Calculated properties

Crystal; Symmetry; Functional; Volume per atom [Å3/atom]
Co3Pd2; I4/mmm; r2SCAN; 13